First-principles data

Formula & Symmetry & System & Method & Remark & Result \\
\hline
Pd3 Ta4 Te16 & C2/m & r2SCAN-relaxed structure, b < c < a & HSE06 & without dispersion, so weakly bound layers or chains may lie too far apart & product ρλ of resistivity and mean free path (constant mean free path, from the conductivity's mean over directions) 50.4 ×10⁻¹⁶ Ω m² \\
α-WB & I4$_1$/amd & - & r²SCAN + spin-orbit coupling & not checked against measurements & product ρλ of resistivity and mean free path (constant mean free path, along a) 9.63 ×10⁻¹⁶ Ω m²; product ρλ of resistivity and mean free path (constant mean free path, along c) 14.7 ×10⁻¹⁶ Ω m²; product ρλ of resistivity and mean free path (constant mean free path, averaged over directions) 10.9 ×10⁻¹⁶ Ω m² \\
Pt2 Si2 Y1 & I4/mmm & - & r2SCAN & not checked against measurements; the lattice has imaginary phonons at 295 K in one or more functionals & product ρλ of resistivity and mean free path (constant mean free path, along a) 12.7 ×10⁻¹⁶ Ω m²; product ρλ of resistivity and mean free path (constant mean free path, along c) 9.07 ×10⁻¹⁶ Ω m²; product ρλ of resistivity and mean free path (constant mean free path, averaged over directions) 11.2 ×10⁻¹⁶ Ω m² \\